compound	space group	functional	result
Ba1 In2 Pt1 Sn1	I4mm	r2SCAN	atomic volume 27 Å³/atom
As1 O33 Ta12	C2	r2SCAN	total spin moment M_spin with spin–orbit coupling (SOC) 0.95 μB per formula unit
Pt2CuAu8	C2/m	r2SCAN	platinum 5d density of states at the Fermi energy per eV per platinum atom 0.50; copper 3d density of states at the Fermi energy per eV per copper atom 0.090; gold 5d density of states at the Fermi energy per eV per gold atom 0.096
Co1 F6 K2 Zn1	P4/mmm	r2SCAN+U	formation enthalpy -2.8 eV per atom
double perovskite Ba2ZnOsO6	-	r2SCAN	logarithmic derivative of the magnetic moment with respect to volume 0.04; bulk modulus 143 GPa
F3 Gd2 N1	Ibam	HSE06	calculated electronic band gap 4.0 eV
Cu1 Ni1 Si1 Sr1	P-6m2	r2SCAN	plasma frequency ωp 5.00 eV; root-mean-square Fermi velocity 6.17 ×10⁵ m/s; product of resistivity and mean free path 13.8 ×10⁻¹⁶ Ω m²; ħω_p,min 1.69 eV; maximum Drude plasma frequency 6.01 eV; ρλ product along the best axis 9.72 ×10⁻¹⁶ Ω m²
Nb6CuGa	Pm-3	r2SCAN	density of states at the Fermi level 1.25 per eV per atom
In1 Nb3 S6	P6_3/mcm	r2SCAN	atomic volume 20 Å³/atom
Ag1 Ba3 O6 Sb1	R-3c	r2SCAN	principal EFG component Vzz at the Ag site -9.28 ×10²¹ V/m²; Ag-site field-gradient asymmetry parameter 0.00; principal EFG component Vzz at the Ba site -11.5 ×10²¹ V/m²; Ba-site field-gradient asymmetry parameter 0.49; magnitude of the Ba quadrupole coupling constant 65.9 MHz; highest pure quadrupole resonance frequency of barium 34.2 MHz
C6H10N3O11P2Tb	C2/c	r2SCAN+rVV10	B/G 2.09; vl 4.69 km/s; transverse speed of sound 2.54 km/s; average elastic wave velocity vm 2.83 km/s; Debye temperature θD 388 K; lower limit of lattice thermal conductivity 1.1 W/(m·K)
F1 H5 Li6	C2/m	r2SCAN	principal EFG component Vzz at the F site 0.042 ×10²¹ V/m²; F-site field-gradient asymmetry parameter 0.59
Al6 Ta1 W1	P4/mmm	r2SCAN	formation enthalpy -0.3 eV per atom
Br4 La1 Na1	P2/c	r2SCAN+rVV10	density of states effective mass for electrons 31 m₀; 300 K effective density of conduction-band states NC 4.3e+21 per cm³; energy separation to the next conduction band 0.00 eV; effective mass (holes) 4.0 m₀; valence-band density-of-states effective mass 8.2 m₀; valence band effective density of states Nv at 300 K 5.9e+20 per cm³
Ge3 La1 Rh6 Si1	P-6m2	r2SCAN	formation enthalpy -0.9 eV per atom
Se2 Ta2 Te1	P2_1/m	r2SCAN	C44 55.6 GPa; C55 46.5 GPa; C66 46.3 GPa; C15 11.2 GPa; C25 9.1 GPa; C35 10.8 GPa